Q: What does r²SCAN give for As<sub>2</sub>P<sub>2</sub>S<sub>4</sub> (#15)?
A: The volume is 26 Å³ per atom.

Task: estimate the GGA-PBE result for Sc<sub>2</sub>BeGe<sub>2</sub> (#71).
Answer: volume 17 Å³ per atom